Computed values

crystal; space group; system; functional; remark; density of states within about 0.4 eV of the Fermi level [states/eV per atom]
In3Na5O4; Pmm2; -; r2SCAN; -; 0.116
Zr5C2N3; #166; -; BLYP; -; 0.263
orthorhombic NiGe; #62; Fe dopant on a Ni site (Fe(Ni)), Fe doping level: 6.25%; LDA; -; 0.339
SiC; #25; +2.4% biaxial strain in the (010) plane; PBE+D3; -; 0.143
Si2CGe; #186; N dopant on a C site (N(C)), 1 out of 8; r2SCAN; -; 0.192
Nb2Ti3CN4; #8; neutral N-site vacancy (V(N)) (site 4 of 4), periodic cell with 30 atoms; WC; -; 0.402
PdPt3Si4; #6; at a (010) biaxial strain of +1%, indices referred to the ordered structure's axes; PBEsol+SOC; -; 0.260
PtHfSe4; #164; Sn dopant on a Pt site (Sn(Pt)), 1 out of 4; rev-vdW-DF2; doubtful: the average over energy may be far from the value at the Fermi level itself, and can even change the other way; 0.107
Co2HfSi2; I4/mmm; In substituting for Si, 25% In; rSCAN; -; 0.529
Mg7Li; #187; Zr dopant on a Li site (Zr(Li)), Zr doping level: 11.1%; PBE; -; 0.409
D019 Al3Y; -; -; PBEsol; -; 0.335
SrPd2AsP; I4mm; neutral Sr interstitial, 25-atom cell; PBEsol; -; 0.335